DFT results

[r2SCAN with HSE06 band edges] tetragonal zirconium(IV) oxide, Cr in an interstitial position (remark: a lower state may be missing; a charge may not be stable): zero-phonon energy for hole capture at a centre of charge +2 = 3.73 eV, E_rel (h⁺ capture at q = +2) = 0.95 eV, avg. phonon energy (h⁺ capture at q = +2) = 62 meV, S (Huang–Rhys, lower bound) for h⁺ capture at q = +2 = 15.2, classical barrier for nonradiative hole capture in charge state +2 = 2.05 eV, PL band width W(300 K) for hole capture by the +2 state = 0.63 eV
[r2SCAN with HSE06 band edges + a polaron self-interaction correction] B-ditantalum pentoxide, Ca dopant on a Ta site (remark: a charge may not be stable): zero-phonon line energy E_ZPL for capture of an electron by the defect with charge -2 = 3.31 eV, Franck–Condon shift for electron capture at charge -2 = 1.54 eV, ⟨ħω⟩ (e⁻ capture, initial q = -2) = 59 meV, Huang–Rhys factor S (lower bound, electron capture, q = -2) = 26.3, classical barrier for nonradiative electron capture in the -2 charge state = 0.51 eV, photoluminescence linewidth at 300 K for recombination of a conduction-band electron with the defect in charge state -2 = 0.79 eV
[DD-RSH-CAM] ordered Ga0.125Al0.875N (space group Cm), Be dopant on a Ga site, alloy with an ordered atomic arrangement (remark: this method missed its lab check on levels): zero-phonon line energy E_ZPL for capture of an electron by the defect with charge 0 = 4.24 eV, Franck–Condon shift for electron capture at charge 0 = 1.24 eV, ⟨ħω⟩ (e⁻ capture, initial q = 0) = 66 meV, Huang–Rhys factor S (lower bound, electron capture, q = 0) = 18.9, classical barrier for nonradiative electron capture in the 0 charge state = 1.81 eV, luminescence band maximum for radiative capture of an electron by the defect with charge 0 = 2.99 eV
[DD-RSH-CAM] magnesium aluminium oxide spinel (space group Fd-3m), Na dopant on a Mg site (remark: a lower state may be missing; this method missed its lab check on levels): zero-phonon line energy E_ZPL for capture of an electron by the defect with charge 0 = 6.71 eV, Franck–Condon shift for electron capture at charge 0 = 1.63 eV, ⟨ħω⟩ (e⁻ capture, initial q = 0) = 81 meV, Huang–Rhys factor S (lower bound, electron capture, q = 0) = 20.1, classical barrier for nonradiative electron capture in the 0 charge state = 3.97 eV, luminescence band maximum for radiative capture of an electron by the defect with charge 0 = 5.08 eV